HISS predicts that a regular O atom (as a self-trapping site) near the interface of amorphous HfO2 on amorphous InGaZn4O7 (3.6 Å into the amorphous HfO2 from interface 2, at a site bonded to 3 Hf) (remark: one site in one model; shallow levels aren't counted) has a most stable defect charge state with the Fermi energy at the amorphous InGaZn4O7 valence-band edge of 2 e and a stable charge state at the CBM of amorphous InGaZn4O7 of 0.00 e.
HISS gives C_O near the a-Al2O3/a-InGaZn4O7 interface (0.3 Å from interface 1 on the amorphous Al2O3 side) (remark: one site in one model; shallow levels aren't counted; includes a wider rearrangement of the stack; its depth differs with its charge) a most stable defect charge state with the Fermi energy at the amorphous InGaZn4O7 valence-band edge of 6 e and a stable charge state at the CBM of amorphous InGaZn4O7 of -2 e.